DFT results

Crystal	System	Theory	Remark	Ru 3d5/2 core-level binding energy relative to E_F (calibrated against one experimental peak) [eV]	Ru 3d5/2 binding energy shift relative to the substrate peak [eV]
(0001) surface of ruthenium with every fcc hollow occupied by one hydrogen atom	surface Ru atom (bonded to 2 H and 9 Ru, and to O of the adsorbate; level with the adsorbate-free surface's top heavy atom; one of 3 alike) beside reacted MeCHO (turned into C2H5O (with H from the slab, on Ru)), at a coverage of 0.99/nm²	RPBE ΔSCF on r²SCAN+rVV10 geometries	other products may be lower	279.98	-0.02